HfZr2TaN4 (P-6m2)
functional: r²SCAN
lattice constant a: 3.111 Å
lattice constant c: 11.00 Å

Pd4NiCu3 (P4/mmm), Li substituting for Cu (site 2 of 3), 1 in 12
functional: r²SCAN
lattice constant a: 4.140 Å
lattice constant c: 6.134 Å
mean distance from the doped site to its 8 nearest neighbours: 2.559 Å
change in volume per atom: -0.179 %